DFT results

At the optB88-vdW//rev-vdW-DF2 level, the reaction IrCp(CO)2* → IrCp(CO)* + CO* on Ir(100) (remark: this method puts whole depositions too far uphill; an adsorbate's ring lies on the surface, and has nearly left its metal) shows a ΔE_rxn (species adsorbed separately) of -0.45 eV. According to HISS, a vacant Ge site adjacent to a vacant Ge site in zinc-blende SiGe (an ordered alloy, net spin 0 μB at charge 0 and 1 μB at charge -1) (remark: the same atoms are lower as another defect; the spin is unsure; may be a broken-symmetry spin state; such values missed their lab check) has an emission linewidth at 0 K for electron capture by the 0 charge state of 0.15 eV and an emission linewidth at 0 K for hole capture by the -1 charge state of 0.14 eV. According to HSE06 on r2SCAN geometries, the Si knock-on in silicon nitride (β-Si3N4 structure, bonded to 4 N, 182-atom cell at 0 K, kicked along [-0.54 0.06 0.49 -1], 34° from pointing at a bonded neighbour, on a line that passes 0.3 Å from the Si atom 3.0 Å ahead, one trajectory after a recoil of 97.2 eV) (remark: not checked against measurements) has a trajectory maximum of E_pot − E_pot(perfect crystal) of 71.98 eV. According to rev-vdW-DF2, an ordered monolayer of the alcohol C8H18O (R-OH → RO* + ½ H2, R = octyl) on bare (111)-oriented rhodium surface (4.6 molecules per nm², 2 per cell) (remark: this kind of calculation missed its lab check; such changes were mostly too negative) has a Φ_coated − Φ_uncoated of -1.56 eV. According to HISS, the K interstitial adjacent to C replacing O in low quartz (silica) (net spin 1 μB at charge +2 and 2 μB at charge +1, in a metastable form at charge +1) (remark: it has rearranged away from the named sites; this method missed its lab check) has an E(2+/1+) - E_VBM of 2.24 eV and an E_CBM - E(2+/1+) of 6.74 eV. At the r2SCAN level, Mg on Ga's site next to Sn on Ga's site in β-Ga2O3 (C2/m) (charge 0, on the Ga site with 6 O at 1.94 to 2.07 Å, atom: Mg with 6 O at 1.99 to 2.17 Å, part of the defect) shows a ground-state partial charge on magnesium from Bader analysis of 1.69 e. At the PBEsol level, a rutile TiO2/HfO2 (100) superlattice (7 and 1 cation planes in turn, stress-free, space group P2, the ideal rutile cell's axes) (remark: the same calculation in PBEsol on the r2SCAN+rVV10 structure missed its lab check; the rutile cell can't hold a distortion that may lower it) shows an a-axis high-frequency permittivity ε∞ of 6.86, a b-axis optical permittivity of 6.93 and an ε∞ along c of 7.94. According to RPBE on r2SCAN+rVV10 geometries, an orthorhombic (Pca2_1) ZrO2(111) ferroelectric capacitor with Ru(0001) electrodes at zero bias (6 cation planes thick, hcp Ru strained to fit the film, abrupt single-domain model, polarization counted from cubic fluorite, polarized from bottom to top, with one O vacancy just under cation plane 3 from the bottom (by its place in the cubic fluorite), on a site that is fourfold in the bulk, one per 46 Å², neutral cell) (remark: not checked against measurements) has an uncorrected E_form per vacancy with μ set by O2 at 0 K of 5.31 eV. At the rev-vdW-DF2 level, an ordered monolayer of the phosphonic acid C11H25O3P (R-PO(OH)2 → RPO3H* + H*, R = undecyl, H* on a surface anion) on bare (10-10) surface of GaN (4.06 molecules per nm², 2 per cell) (remark: this kind of calculation missed its lab check; such tilts were far too large; protons moved, so the layer isn't quite the equation's product) shows an average chain tilt angle with respect to the surface normal of 43 deg. At the harmonic transition-state theory on RPBE//rev-vdW-DF2 level, the reaction Mo(N(CH3)2)4* → Mo(N(CH3)2)3* + N(CH3)2* on Si-terminated tetragonal MoSi2(112) precovered with 4.8 I per nm² (1.65 nm² cell) (remark: includes a transfer of charge that depends on the cell, and is probably overstated; the surface itself rearranges; the layer rearranges into a higher form than its reference, and a lower one may exist; only an estimate, as no saddle converged; may be too fast, as any rise to the separated fragments isn't counted) shows a lg(k_fwd/s⁻¹) at 200 °C of -23.7, a lg(k_fwd/s⁻¹) at 300 °C of -17.8 and a lg(k_fwd/s⁻¹) at 400 °C of -13.6. At the PBE0-D3(BJ)/SMD//B3LYP-D4 with no outer waters and a literature proton hydration energy level, the deprotonation of [WO2(C3H3O4)2(H2O)] to [WO2(C3H3O4)2(OH)]⁻ and H⁺ in aqueous solution (ligand, in any protonation state: malonate) (remark: the same calculation in ωB97M-V/SMD missed its lab check; the method's mean absolute error on like measurements is 4.1 log units) shows a −log Ka at 25 °C of -5.3. According to rev-vdW-DF2, P on N's site beside a vacancy of N in free-standing monolayer h-BN (remark: depends on the cell's size; not checked against measurements) has a formation energy when neutral (from black P and N2 gas) of 10.57 eV. According to r2SCAN+rVV10 with PBEsol's Born charges and ε∞, rock-salt MgO with 4 Be for Mg in 16 formula units (one quasi-random cell, (001) film clamped to the lattice of NbN, space group P1, pseudocubic axes a ≤ b, single domain at 0 K and fixed strain) (remark: this method missed its lab check; the rock-salt cell is far from its ideal form; the film keeps a shear from its dopants' order; r2SCAN+rVV10 misses the rise in permittivity seen in real (Be,Mg)O films) has an average total (electronic + ionic) dielectric constant of 12.5, a static dielectric constant perpendicular to the film of 7.88, a static dielectric constant along a of 8.50 and a c-axis static dielectric constant of 7.88. According to r2SCAN ΔSCF, a Ga atom (neighbours O at 1.84, 1.89 and 1.90 Å; H at 1.55 Å; nearest metal Ga at 2.90 Å; 1.55 Å from the defect) at an O vacancy holding one H (charge +1; as H on metal; the missing O was bonded to 3 Ga; nearest metals Ga at 1.9 Å, Ga at 2.4 Å, Ga at 2.8 Å, Zn at 2.9 Å and Zn at 3.4 Å) in amorphous Ga-Zn mixed oxide with a molar Ga-to-Zn ratio of 1:1 (remark: not checked against measurements; a learned potential made the glass; without the cell's charged background, about 0.2 eV higher per unit of positive charge) has a gallium 2p core-level binding energy minus its mean value in the film without defects of -0.18 eV. According to rev-vdW-DF2, the band of the O-H stretch of OH bonded to Al (one mode per cell) at the reacting site after the step O-H* + MoO2Cl2 → O-MoO2Cl* + HCl on AlN(10-10), with one OH on each top Al and one H on each top N (0.9 nm² cell) (remark: the product may have lower forms) has a harmonic wavenumber of 3699 cm^-1. At the HISS level, Hg replacing Mg in rock-salt magnesium oxide (net spin 1 μB at charge -1 and 0 μB at charge -2) (remark: such barriers missed their lab check, and real ones can be far lower) shows an electron capture barrier Eb (classical, CCD, initial charge state q = -1) of 0.00 eV and a Marcus barrier for electron capture in charge state -1 of 0.00 eV.